At the DFT-LDA level, diamond-cubic Ge in Fd-3m (at 2.5 GPa) shows a H − H(R-3) of -101.1 meV atom⁻¹.